Computed values

Calculations on InSnSbS (space group #160) with r2SCAN+rVV10 yield a formation energy of -0.26 eV atom⁻¹.
Calculations on Pt3InGa2 (space group P21/m) with r²SCAN yield an ε$_2$ at 3 eV excluding the intraband (Drude) term of 14 and an ε$_2$ at 5 eV excluding the intraband (Drude) term of 8.2.
With r2SCAN+rVV10, we obtain for ScPSe$_3$S (space group #2) a centre of gravity of the occupied S 3p states with respect to the top of the valence band of -3.00 eV.
Calculations on La$_2$MgMnO$_6$ (space group #12) with r2SCAN+U shifted to the HSE06 gap yield an index of refraction at 51° to the a-axis for a wavelength of 589 nm of 2.24, a refractive index at 589 nm in a direction 37° from the b axis of 2.24 and a principal index of refraction at λ = 589 nm with vibration direction 3° from c of 2.27.